First-principles data

When Al<sub>In</sub> (site 4 of 6) in ordered In<sub>0.75</sub>Ga<sub>0.25</sub>Se<sub>0.5</sub>S<sub>0.5</sub> (No. 156) (sublattice concentration 1/18) is calculated with LDA, the theoretical largest E<sub>g</sub> near the Fermi energy is 0.401 eV and the theoretical occupied-unoccupied gap is 0.401 eV.